r2SCAN+rVV10 predicts that Mg3Si(BO3)2(CO3)2 in R-3 has a formation energy of -2.54 eV per atom.
DFT (r2SCAN) predicts that AlZr8N7 in P63/mmc has a formation energy of -1.76 eV per atom.
hybrid DFT (HSE06) gives LaYGa2O6 in Pmc21 a formation energy of -2.80 eV per atom.
DFT (r2SCAN) predicts that Rb2K4O in P21/m has a formation energy of -0.50 eV per atom.
DFT (r2SCAN) predicts that Pd2Au3 in Cmcm has a formation energy of -0.11 eV per atom.
vdW-DF3-opt2 predicts that Y2AsBr2 in R-3m has a formation energy of -1.69 eV per atom.
DFT (r2SCAN) gives Zr3Al3N in Fd-3m a formation energy of -0.94 eV per atom.
DFT (r2SCAN) predicts that Hf24N23 in P31m has a formation energy of -1.85 eV per atom.
DFT (r2SCAN) gives K2Mg4SiAs2 in I4/mmm a formation energy of -0.64 eV per atom.
r2SCANh predicts that Bi2Ti2O7 in P32 has a formation energy of -2.41 eV per atom.
r2SCAN+U gives La3Mo2O10 in P1 a formation energy of -2.99 eV per atom.
DFT (r2SCAN) gives LiSc2F7 in I-4m2 a formation energy of -4.01 eV per atom.
DFT (r2SCAN) gives Pb2P2Se6 in R-3 a formation energy of -0.39 eV per atom.
r2SCAN+rVV10 gives Cs2SiICl3 in Pnma a formation energy of -1.58 eV per atom.
DFT (PBEsol) gives NaCaGa4P4 in P-3m1 a formation energy of -0.51 eV per atom.
DFT (r2SCAN) gives Ti4VC4N in I4/m a formation energy of -1.07 eV per atom.
r2SCAN+rVV10 gives PtAuTe4 in P2/m a formation energy of -0.24 eV per atom.
r2SCAN+U gives NaCr(SeO3)2 in P3 a formation energy of -1.48 eV per atom.
r2SCAN+U gives WOF3 in P212121 a formation energy of -2.60 eV per atom.
DFT (PBEsol) gives Ti8NbGa2SbH3 in P4/mmm a formation energy of -0.45 eV per atom.
DFT (PBEsol) gives LaPr4GaH4 in P-3m1 a formation energy of -0.36 eV per atom.
hybrid DFT (HSE06) predicts that LiBTe2 in I-42d has a formation energy of -0.28 eV per atom.
DFT (r2SCAN) gives NaLiCaPd2 in Pnma a formation energy of -0.30 eV per atom.
r2SCAN+D4 gives ordered WSe0.8S1.2 in R3m a formation energy of -0.79 eV per atom.